Simulation summary

Q: What does LAK on r2SCAN geometries give for the 12 In atoms in In-Ga-Zn oxide (amorphous, 1:1:4 metal atomic ratio) (defect-free, quenched sample 2) (remark: such values missed their lab check, which had only other elements; a learned potential made the glass)?
A: The mean size of the quadrupole coupling C_Q of ¹¹⁵In (over all) is 187 MHz, the mean size of the quadrupole coupling C_Q of ¹¹⁵In (over the 5 bonded to 5 O) is 208 MHz and the mean size of the quadrupole coupling C_Q of ¹¹⁵In (over the 7 bonded to 6 O) is 171 MHz.

Q: What does r2SCAN with semicore states give for the 18 In atoms in a-InZnO (In:Zn = 1:3) (defect-free, quenched sample 3) (remark: such values missed their lab check, which had only other elements; a learned potential made the glass)?
A: The mean size of the quadrupole coupling C_Q of ¹¹⁵In (over all) is 202 MHz, the mean size of the quadrupole coupling C_Q of ¹¹⁵In (over the 10 bonded to 5 O) is 200 MHz and the mean size of the quadrupole coupling C_Q of ¹¹⁵In (over the 8 bonded to 6 O) is 204 MHz.

Task: estimate the r2SCAN with semicore states result for amorphous In-Ga-Zn oxide (In:Ga:Zn = 3:1:1) (defect-free) (remark: such values missed their lab check, which had only other elements; a learned potential made the glass).
Answer: mean size of the quadrupole coupling C_Q of ¹¹⁵In (mean over 4 quenched samples) 216 MHz, mean size of the quadrupole coupling C_Q of ¹¹⁵In (lowest of 4 quenched samples) 202 MHz, mean size of the quadrupole coupling C_Q of ¹¹⁵In (highest of 4 quenched samples) 226 MHz and scatter (1σ) of the mean size of the quadrupole coupling C_Q of ¹¹⁵In (over 4 quenched samples) 11 MHz

Task: estimate the DFT-r2SCAN result for the 36 In atoms in In-Ga-Zn oxide (amorphous, 3:1:2 metal atomic ratio) (defect-free, quenched sample 4) (remark: such values missed their lab check, which had only other elements; a learned potential made the glass).
Answer: mean size of the quadrupole coupling C_Q of ¹¹⁵In (over all) 220 MHz, mean size of the quadrupole coupling C_Q of ¹¹⁵In (over the 16 bonded to 5 O) 243 MHz and mean size of the quadrupole coupling C_Q of ¹¹⁵In (over the 19 bonded to 6 O) 194 MHz